Task: estimate the r2SCAN+rVV10 result for the band of the Hf-Cl stretch of Cl bonded to Hf (2 modes per cell) at the reacting site after the step O-HfCl3* + H2Se → O-HfCl2(SeH)* + HCl (earlier: HfCl4 binds at O-H and loses Cl as HCl) on OH-terminated α-cristobalite SiO2(101) with 4.9 single Si-OH groups per nm² (lateral cell size 1.6 nm²) (remark: not checked against measurements; the product may have lower forms; less sure, as it couples to atoms that were held).
Answer: infrared intensity I⊥ (per cell, field perpendicular to the surface plane) 28 km/mol